| Formula | Case | Functional | Remark | Shortest distance from the molecule's Hf to the surface's Cu [angstrom] | Height of the precursor's Hf relative to the undisturbed layer's topmost non-H atom [angstrom] | Bader charge of the adsorbate [e] |
|---|---|---|---|---|---|---|
| bare copper(111) | tetrakis(dimethylamido)hafnium adsorbed on a full inhibitor layer of pivalic acid (bound by tBuCOOH → C5H9O2* + ½ H2; 3.4 per nm²), less one molecule per cell,, cell footprint 1.48 nm² | r²SCAN+rVV10 | the inhibitors move aside, over an unknown barrier | 2.87 | -2.2 | 0.24 |